Calculated properties

Formula, Space group, System, Functional, Remark, Surface energy per unit area [J/m2], measured
Nb₂GeSe(100) slab, Imm2, 3.4 Å thick, PET-MAD-S 1.6 (machine-learned potential), -, 1.4, -
Pb₃STe₂(100) slab, I4/mmm, 8.9 Å thick, MACE-MPA-0 (machine-learned potential), -, 0.1, -
CuAl₆(100) slab, C2/m, 16.8 Å thick, MACE-MPA-0 (machine-learned potential), -, 0.8, -
zirconium(IV) oxide(100) slab, P4₂/nmc, 7.2 Å thick, r2SCAN, -, 1.2, "ZrO2 (tetragonal, P42/nmc): mean surface energy 0.9 J/m² (nanostructure, surface enthalpy, nanocrystalline samples, area from XRD crystallite size, oxide melt solution calorimetry)"
InGaNSb(112̄0) slab, P3m1, 5.8 Å thick, LDA, doubtful: it includes the strain energy of another functional's geometry, 0.5, -
GaAlN₂(112̄0) slab, P3m1, 4.7 Å thick, PBE, doubtful: it includes the strain energy of another functional's geometry, 2.1, -
TiNbO₄(010) slab, Cmmm, 10.0 Å thick, LDA, -, 0.8, -
PbHCl(112̄0) slab, P6₃/mmc, 7.8 Å thick, PET-MAD-S 1.6 (machine-learned potential), -, 0.2, -
Ir₂Pd₃(001) slab, Immm, 6.8 Å thick, PET-OMat-S (machine-learned potential), -, 1.6, -
3R-silver aluminium oxide(112̄0) slab, -, 8.7 Å thick, PBEsol, doubtful: it includes the strain energy of another functional's geometry, 1.3, -
Li₂PdO₂(010) slab, Immm, 5.7 Å thick, PBEsol, -, 0.7, -
vacancy-ordered double perovskite cesium hexachlorotungstate(IV), -, "(110) surface plane, 3.6 Å thick", PET-OMat-S (machine-learned potential), -, 0.1, -
rutile SnO2, P42/mnm, "(001) surface, 6.4 Å film", rigid-ion Morse (force field), -, 2.4, -
dicesium hexachloroiridate(111) slab, Fm3̄m, 5.8 Å thick, PBEsol, -, 0.1, -
zinc tungsten oxide(001) slab, P2/c, 4.9 Å thick, PBE, doubtful: it includes the strain energy of another functional's geometry, 0.5, -
LaPd2Sb2, P4/nmm, "(100) surface, 9.3 Å film", r2SCAN, -, 0.8, -
α-quartz germanium(IV) oxide(0001) slab, -, 9.5 Å thick, rigid-ion Morse (force field), -, 1.2, -
PdNi(100) slab, C2/m, 17.4 Å thick, MACE-MPA-0 (machine-learned potential), -, 1.6, -
MgAl2, P-3m1, "(0001) surface, 21.5 Å film", rSCAN, doubtful: it includes the strain energy of another functional's geometry, 1.0, -
WMoN₂(112̄0) slab, P3m1, 7.3 Å thick, PBE, -, 1.2, -
InAl₃N₄(010) slab, Cm, 8.0 Å thick, PET-OMAD-S (machine-learned potential), -, 1.9, -
Ni₂GeSi(001) slab, P2₁, 4.6 Å thick, PBE, doubtful: it includes the strain energy of another functional's geometry, 0.7, -
ditantalum pentoxide(110) slab, Cmmm, 14.9 Å thick, r2SCAN, doubtful: it includes the strain energy of another functional's geometry, 0.8, -
MgZn₂S₃(010) slab, Cm, 17.2 Å thick, optB88-vdW, -, 0.7, -
InGa2P3, P63mc, "(10-10) surface, 6.8 Å film", PBEsol, -, 0.6, -
TlBi, F-43m, "(110) surface, 9.7 Å film", r2SCAN, "doubtful: the cells may differ in a second way, such as a distortion that only some of them made, so their differences needn't come from the stated change", 0.2, -
karrooite (MgTi2O5), Cmcm, "(001) surface, 5.0 Å film", rigid-ion Morse (force field), -, 1.4, -
iron monoboride(110) slab, I4₁/amd, 4.1 Å thick, PET-OMat-S (machine-learned potential), -, 2.1, -
CdZnTe₂(112̄0) slab, P3m1, 8.8 Å thick, PET-MAD-S 1.6 (machine-learned potential), -, 0.2, -
Fe₂RuPb(110) slab, Fm3̄m, 8.7 Å thick, SevenNet-0 (machine-learned potential), -, 0.3, -
MgZnO₂(112̄0) slab, P3m1, 8.2 Å thick, PBEsol, -, 1.2, -
Ga₂AlAs₃(010) slab, Imm2, 6.0 Å thick, r2SCAN, doubtful: it includes the strain energy of another functional's geometry, 0.8, -